Simulation summary

PBEsol predicts that a neutral N vacancy (site 2 of 2) in Al8C3N4 (space group R-3m) (45-atom cell) has an average outward displacement of the defect's nearest neighbors of 0.106 Å and a maximum host-atom displacement of 0.167 Å.
PBEsol predicts that a neutral Si-on-Ge antisite in GeSi3O8 (space group P2/m) (48-atom cell) has an average outward displacement of the defect's nearest neighbors of -0.072 Å and a maximum host-atom displacement of 0.081 Å.
PBEsol predicts that a neutral V_Ga center in ordered TiGa0.5Al0.5 (space group Cmmm) (+0.75% biaxial strain in the (100) plane ({100} in the parent tetragonal cell), 32-atom supercell) has an average outward displacement of the defect's nearest neighbors of -0.005 Å and a maximum host-atom displacement of 0.047 Å.
PBEsol gives a neutral V_Li center in LiHg (space group R-3m) (32-atom supercell) an average outward displacement of the defect's nearest neighbors of -0.039 Å and a maximum host-atom displacement of 0.057 Å.